DFT results

| Compound | Symmetry | Case | Theory | Result |
|---|---|---|---|---|
| monoclinic ZnCu2SiTe2S2 | C2 | (001) surface plane, terminated by half a layer of Zn over Te, from the bulk band edges | HSE06 hybrid DFT | electron affinity 3.74 eV |
| rhombohedral SmOF | - | point defect F_i, optimal growth conditions for forming the defect | r2SCAN with HSE06 band edges | formation energy E_f of the defect with charge +1 for a Fermi level at the top of the valence band 0.46 eV; formation energy E_f of the defect with charge -1 for a Fermi level at the top of the valence band 3.26 eV |